HfHCp(NH) adsorbed on Hf/N-terminated HfN(100) | rev-vdW-DF2 | Hf-H bond length of the adsorbed species 1.93 angstrom | Hf-N bond length of the adsorbed species 1.99 angstrom
ordered GeSe0.75S0.25 (P-1, No. 2), W_Ge, an ordered alloy, on the 2i site with 1 S + 2 Se neighbours at a mean 2.53 Å, in the growth that favours it most, with chemical potentials relative to the elements of -1.54 eV for W and 0 eV for Ge | r²SCAN+rVV10 with HSE06 band edges (remark: not checked against measurements) | defect formation energy at the valence band maximum (q = +4) 3.89 eV | defect formation energy at the valence band maximum (q = +3) 3.31 eV | defect formation energy at the valence band maximum (q = +2) 3.12 eV | defect formation energy at the valence band maximum (q = +1) 2.93 eV | defect formation energy at the valence band maximum (q = 0) 3.54 eV | defect formation energy at the valence band maximum (q = -1) 4.37 eV
stibnite antimony sulfide, Si_S, on the 4c site with 3 Sb neighbours at a mean 2.75 Å | r²SCAN+rVV10 with HSE06 band edges | (+4/0) CTL above the VBM 1.18 eV | (+4/0) CTL below the CBM 0.65 eV | (0/-2) CTL above the VBM 1.28 eV | (0/-2) CTL below the CBM 0.55 eV
β-silicon nitride (P6_3/m, No. 176), (C_Si + Ti_Si) complex, charge +1, spin 1/2, about C1 symmetry, nucleus: Ti with 4 N at 1.85 to 1.97 Å, part of the defect, 3.33 Å from the atom with the most spin | DD-PBE0 on HSE06 geometries | Voronoi spin population of the atom -0.003 electrons